Q: What does DD-RSH-CAM give for chlorine at an interstitial site (Clᵢ) in fluorite CaF₂?
A: The nearest-neighbor Cl-F distance (charge state +1) is 1.74 angstrom and the nearest-neighbor Cl-Ca distance (charge state -1) is 2.58 angstrom.

Task: estimate the r²SCAN result for chlorine at an interstitial site (Clᵢ) in alpha-AlF₃ [R3̄c].
Answer: nearest-neighbor Cl-F distance (charge state +2) 1.83 angstrom, nearest-neighbor Cl-F distance (charge state +1) 1.88 angstrom and nearest-neighbor Cl-F distance (charge state 0) 2.27 angstrom